Calculations on Mg2Sn5Se3Te4 (Imm2) with HSE06 yield a computed E_g of 0.50 eV.
With PET-OMat-S (machine-learned potential), we obtain for Au5Ag2 (R-3m) a G_VRH of 12.29 GPa, a Young's modulus (Voigt–Reuss–Hill average) of 35.65 GPa, a Poisson's ratio (Voigt–Reuss–Hill average) of 0.450, a polycrystalline longitudinal elastic wave velocity v_l of 2.918 km/s, an isotropic aggregate V_S of 0.878 km/s and a Debye temperature from elastic constants of 114.0 K.
Calculations on Rh8RuOs (P2/m) (biaxial ε_∥ = -2%, (100) plane) with PET-OMAD-S (machine-learned potential) yield an elastic strain energy of 22.81 meV atom⁻¹ and a mean in-plane stress (negative in compression) of -14.35 GPa.
Calculations on TaMnIrNi (Pmmm) with LDA (remark: doubtful) yield a ΔE_f of -0.36 eV/atom.
Calculations on ordered WS1.5Se0.5 (Cm) (biaxial ε_∥ = -1.2%, (100) plane) with r²SCAN+rVV10 (remark: doubtful) yield an average electron effective mass of 0.50 m_e.
With OFR2, we obtain for Nb2Co4AlGa (I-4m2) (remark: doubtful: it includes the strain energy of another functional's geometry) a ΔE_f of -0.26 eV/atom.
With r2SCAN, we obtain for Ru6BSi2 (P-62m) a density of electronic states g(E) within roughly 0.2 eV on either side of the Fermi level of 0.729 states/eV per atom.
With HSE06, we obtain for Y3PdNiCuIn3 (P-6) an average volume per atom of 21.0 Å³ per atom.